Calculated properties

Q: What does r2SCAN give for an O atom (bonded to 2 Ga and 1 Zn; 2.83 Å from the defect) at an O vacancy holding one H (charge +1; as H on metal; the missing O was bonded to 1 In and 3 Zn; nearest metals Zn at 1.9 Å, Zn at 1.9 Å, Zn at 2.3 Å, In at 2.4 Å and Ga at 3.6 Å) in amorphous InGaZnO4 (cooled at 270 K/ps) (remark: not checked against measurements; a learned potential made the glass; without the cell's charged background, about 0.2 eV higher per unit of positive charge; with the core hole its sign may differ)?
A: The O 1s binding energy shift in the initial-state approximation, relative to the O mean in the pristine film is 0.64 eV and the initial-state oxygen 1s core-electron binding energy minus that of the same atom without the defect is 0.06 eV.